{"formula": "ZnSe", "sg": "I4/mmm, #139", "xc": "DFT-HSE06", "remark": "doubtful", "calculated band-gap energy [eV]": 0.47, "measured": "ZnSe (zincblende, F-43m): band gap = 2.7 eV (298 K)"}
{"formula": "SrAg2SnS3Se", "sg": "P1", "case": "+1.5% uniaxial strain along [010]", "xc": "DFT-HSE06", "calculated band-gap energy [eV]": 1.13}
{"formula": "Ga4Bi3Sb", "sg": "I4mm, #107", "xc": "DFT-HSE06", "calculated band-gap energy [eV]": 0.00}
{"formula": "Fe3PtNi4", "sg": "C2/m", "case": "-1.5% biaxial strain in the (010) plane", "xc": "DFT-PBEsol", "calculated band-gap energy [eV]": 0.00}
{"formula": "La2Rh3Cd", "sg": "R-3m", "xc": "DFT-HSE06", "calculated band-gap energy [eV]": 0.00}
{"formula": "CdHgSeTe", "sg": "Pmm2, #25", "xc": "DFT-HSE06", "calculated band-gap energy [eV]": 0.49}
{"formula": "IrSn8", "sg": "P-62m", "xc": "DFT-HSE06", "calculated band-gap energy [eV]": 0.00}
{"formula": "CO2-III", "case": "at 6 GPa", "xc": "HSE06+D3", "calculated band-gap energy [eV]": 8.40}
{"formula": "Ba4Al6O12Se", "sg": "I-43m, #217", "xc": "MN15-L", "calculated band-gap energy [eV]": 2.66}
{"formula": "K2SnAs2", "sg": "Ibam, #72", "xc": "DD-r2SCANH", "calculated band-gap energy [eV]": 1.98}
{"formula": "SO2", "sg": "P21, #4", "case": "at 1.5 GPa", "xc": "CAM-B3LYP", "calculated band-gap energy [eV]": 7.30}
{"formula": "YNiSe3", "sg": "Pnma, #62", "xc": "DFT-HSE06", "calculated band-gap energy [eV]": 0.00}
{"formula": "Rb4HfTe4", "sg": "I-42m, #121", "xc": "MS-PBEl", "calculated band-gap energy [eV]": 2.57}
{"formula": "In4BAs3Sb2", "sg": "Cm, #8", "xc": "DFT (LDA)", "calculated band-gap energy [eV]": 0.00}
{"formula": "TiZr2S5Se", "sg": "Cm, #8", "case": "(001)-plane biaxial strain: -2.25%, cell clamped out of plane", "xc": "HSE06+D3(BJ)", "calculated band-gap energy [eV]": 0.97}
{"formula": "Ba2BO3Br", "sg": "P321, #150", "xc": "DD-r2SCANH", "calculated band-gap energy [eV]": 5.68}
{"formula": "GaB4As3PSb", "sg": "P1, #1", "case": "under biaxial strain of +2% in the (100) plane", "xc": "PBE0", "calculated band-gap energy [eV]": 2.11}
{"formula": "Hf2TiSiC4", "sg": "P3m1, #156", "case": "ordering with P3m1 symmetry, 40% of pairs unlike", "xc": "evGW0@r2SCAN", "calculated band-gap energy [eV]": 1.48}
{"formula": "Be2Zn3Se3Te2", "sg": "R3m, #160", "case": "at 1 GPa", "xc": "SOGGA", "calculated band-gap energy [eV]": 0.85}
{"formula": "HgCdSTe", "sg": "R3m, #160", "case": "under biaxial strain of -1% in the (0001) plane", "xc": "SG4", "calculated band-gap energy [eV]": 0.00}
{"formula": "GaAl5As6", "sg": "Pmm2, #25", "case": "(001)-plane biaxial strain: +2.4%, cell clamped out of plane", "xc": "HSE06@PBE", "calculated band-gap energy [eV]": 1.96}
{"formula": "HBr phase III", "xc": "GW (G₀W₀@PBE)", "calculated band-gap energy [eV]": 7.17}
{"formula": "BiSbSi2O7", "sg": "C2, #5", "xc": "GW (G₀W₀@r2SCAN)", "calculated band-gap energy [eV]": 3.87}
{"formula": "CdGePAs", "sg": "I212121, #24", "xc": "r2SCAN+D3(BJ)", "calculated band-gap energy [eV]": 0.65}